DFT results

With BLYP, we obtain for a neutral V_H center (next to 1 P) in K₂H₆CoP₂O₈ (C2/m) (38 atoms per supercell) a M_tot per cell of 5 Bohr magnetons and a maximum local spin moment of 2.525 Bohr magnetons.
Calculations on Mo2S2SeTe (Pm) with rVV10 yield a hole effective mass m_h* harmonically averaged over directions of 1.111 m0, a polycrystalline shear modulus in the Voigt-Reuss-Hill approximation of 28.37 GPa, a Young's modulus (Voigt–Reuss–Hill average) of 71.22 GPa and a VRH Poisson's ratio of 0.255.